Q: What does r2SCAN+U give for CaLaNiO4 (I4mm, #107)?
A: The mean Bader charge on calcium atoms is 1.60 e, the mean Bader charge on lanthanum atoms is 2.10 e, the mean Bader charge on nickel atoms is 1.43 e and the mean Bader charge on oxygen atoms is -1.28 e.

Task: estimate the DFT-r2SCAN result for Al3V13 (Amm2, #38).
Answer: mean Bader charge on vanadium atoms 0.07 e and mean Bader charge on aluminum atoms -0.29 e

Q: What does r2SCAN+rVV10 give for Sb3Se4 (C2/m)?
A: The mean Bader charge on antimony atoms is 0.88 e and the mean Bader charge on selenium atoms is -0.66 e.

Q: What does DFT-r2SCAN give for CrMo5V4 (P4/mmm, #123)?
A: The mean Bader charge on vanadium atoms is 0.65 e, the mean Bader charge on molybdenum atoms is -0.55 e and the mean Bader charge on chromium atoms is 0.15 e.

Q: What does DFT-r2SCAN give for ScFe22B6 (Fm-3m)?
A: The mean Bader charge on scandium atoms is 1.44 e, the mean Bader charge on iron atoms is 0.20 e and the mean Bader charge on boron atoms is -0.97 e.

Q: What does DFT-r2SCAN give for AlRbSi (P4/nmm, #129)?
A: The mean Bader charge on rubidium atoms is 0.69 e, the mean Bader charge on aluminum atoms is 1.66 e and the mean Bader charge on silicon atoms is -2.35 e.

Task: estimate the DFT-r2SCAN result for B6CoY2 (Pbam, #55).
Answer: mean Bader charge on yttrium atoms 1.74 e, mean Bader charge on cobalt atoms 0.25 e and mean Bader charge on boron atoms -0.62 e

Task: estimate the DFT-r2SCAN result for Al2NiY (Cmcm, #63).
Answer: mean Bader charge on yttrium atoms 1.59 e, mean Bader charge on nickel atoms -3.19 e and mean Bader charge on aluminum atoms 0.80 e

Q: What does DFT-r2SCAN give for HfPdZr2 (P4/mmm, #123)?
A: The mean Bader charge on hafnium atoms is 0.04 e, the mean Bader charge on zirconium atoms is 0.80 e and the mean Bader charge on palladium atoms is -1.46 e.

Q: What does r2SCAN+rVV10 give for Ca3Ga2Sb4 (Pnnm, #58)?
A: The mean Bader charge on calcium atoms is 1.41 e, the mean Bader charge on gallium atoms is 0.32 e and the mean Bader charge on antimony atoms is -1.22 e.

Q: What does r2SCAN+rVV10 give for AcAg2Cl6Na (R3, #146)?
A: The mean Bader charge on sodium atoms is 0.89 e, the mean Bader charge on silver atoms is 0.61 e, the mean Bader charge on actinium atoms is 2.27 e and the mean Bader charge on chlorine atoms is -0.73 e.

Task: estimate the r2SCAN+rVV10 result for C18H14N4 (P-1, #2).
Answer: mean Bader charge on carbon atoms 0.23 e, mean Bader charge on hydrogen atoms 0.07 e and mean Bader charge on nitrogen atoms -1.27 e

Task: estimate the r2SCAN+rVV10 result for Y8ZnGe3Te4 (R-3m).
Answer: mean Bader charge on yttrium atoms 1.70 e, mean Bader charge on zinc atoms -1.56 e, mean Bader charge on germanium atoms -2.11 e and mean Bader charge on tellurium atoms -1.42 e

Task: estimate the r2SCAN+rVV10 result for BiSb3Te3S3 (Cm).
Answer: mean Bader charge on bismuth atoms 0.99 e, mean Bader charge on antimony atoms 0.94 e, mean Bader charge on tellurium atoms -0.37 e and mean Bader charge on sulfur atoms -0.89 e

Q: What does r2SCAN+rVV10 give for C10H11N3O2S (Cc)?
A: The mean Bader charge on carbon atoms is 0.33 e, the mean Bader charge on hydrogen atoms is 0.19 e, the mean Bader charge on oxygen atoms is -1.25 e, the mean Bader charge on nitrogen atoms is -0.99 e and the mean Bader charge on sulfur atoms is 0.11 e.

Q: What does DFT-r2SCAN give for Rh4Ti2Zn3 (P-3m1, #164)?
A: The mean Bader charge on titanium atoms is 1.51 e, the mean Bader charge on rhodium atoms is -0.90 e and the mean Bader charge on zinc atoms is 0.20 e.

Task: estimate the DFT-r2SCAN result for InMg6Zn5 (P2/m, #10).
Answer: mean Bader charge on magnesium atoms 1.53 e, mean Bader charge on zinc atoms -1.50 e and mean Bader charge on indium atoms -1.66 e

Q: What does DFT-r2SCAN give for rock salt ScSe (Fm-3m, #225)?
A: The mean Bader charge on scandium atoms is 1.58 e and the mean Bader charge on selenium atoms is -1.58 e.

Task: estimate the DFT-r2SCAN result for CaAu2GaAl (I-4m2).
Answer: mean Bader charge on calcium atoms 1.46 e, mean Bader charge on gold atoms -1.75 e, mean Bader charge on gallium atoms 0.36 e and mean Bader charge on aluminum atoms 1.68 e

Task: estimate the DFT-r2SCAN result for CaSc3Se4 (P4/mmm, #123).
Answer: mean Bader charge on calcium atoms 1.42 e, mean Bader charge on scandium atoms 1.59 e and mean Bader charge on selenium atoms -1.55 e

Q: What does DFT-r2SCAN give for Fe2Ir2Ni5 (C2/m, #12)?
A: The mean Bader charge on iron atoms is 0.56 e, the mean Bader charge on nickel atoms is 0.00 e and the mean Bader charge on iridium atoms is -0.55 e.

Task: estimate the DFT-r2SCAN result for TmRu2Ge2 (I4/mmm).
Answer: mean Bader charge on thulium atoms 1.74 e, mean Bader charge on ruthenium atoms -0.68 e and mean Bader charge on germanium atoms -0.19 e

Task: estimate the DFT-r2SCAN result for HfMg2N6Zr3 (C2/m, #12).
Answer: mean Bader charge on magnesium atoms 1.73 e, mean Bader charge on hafnium atoms 2.26 e, mean Bader charge on zirconium atoms 2.13 e and mean Bader charge on nitrogen atoms -2.02 e

Q: What does DFT-r2SCAN give for Ga5IrNi4 (P4/mmm, #123)?
A: The mean Bader charge on nickel atoms is -0.34 e, the mean Bader charge on iridium atoms is -0.93 e and the mean Bader charge on gallium atoms is 0.46 e.

Task: estimate the DFT-r2SCAN result for Ni6PSb2 (P-62m, #189).
Answer: mean Bader charge on nickel atoms 0.06 e, mean Bader charge on antimony atoms 0.04 e and mean Bader charge on phosphorus atoms -0.41 e

Q: What does DFT-r2SCAN give for Co6LaZn6 (Immm, #71)?
A: The mean Bader charge on lanthanum atoms is 1.44 e, the mean Bader charge on cobalt atoms is -0.23 e and the mean Bader charge on zinc atoms is -0.01 e.

Task: estimate the r2SCAN+rVV10 result for Cd2Cl5Na (Cmcm, #63).
Answer: mean Bader charge on sodium atoms 0.88 e, mean Bader charge on cadmium atoms 1.24 e and mean Bader charge on chlorine atoms -0.67 e

Q: What does r2SCAN+rVV10 give for LaSbTeY (R3m, #160)?
A: The mean Bader charge on lanthanum atoms is 1.53 e, the mean Bader charge on yttrium atoms is 1.72 e, the mean Bader charge on antimony atoms is -1.79 e and the mean Bader charge on tellurium atoms is -1.45 e.

Q: What does DFT-r2SCAN give for GaIr2MgSc4 (R-3m, #166)?
A: The mean Bader charge on scandium atoms is 1.51 e, the mean Bader charge on magnesium atoms is 1.39 e, the mean Bader charge on iridium atoms is -3.21 e and the mean Bader charge on gallium atoms is -1.00 e.

Task: estimate the r2SCAN+U result for Sr3LaTi4O12 (Amm2).
Answer: mean Bader charge on strontium atoms 1.62 e, mean Bader charge on lanthanum atoms 2.16 e, mean Bader charge on titanium atoms 2.30 e and mean Bader charge on oxygen atoms -1.35 e

Task: estimate the r2SCAN+rVV10 result for C8H5ClN2O2 (P21/c, #14).
Answer: mean Bader charge on carbon atoms 0.33 e, mean Bader charge on hydrogen atoms 0.29 e, mean Bader charge on oxygen atoms -0.99 e, mean Bader charge on nitrogen atoms -0.95 e and mean Bader charge on chlorine atoms -0.26 e

Q: What does r2SCAN+rVV10 give for CsMnNpS3 (P21/m, #11)?
A: The mean Bader charge on cesium atoms is 0.82 e, the mean Bader charge on manganese atoms is 1.08 e, the mean Bader charge on neptunium atoms is 1.88 e and the mean Bader charge on sulfur atoms is -1.26 e.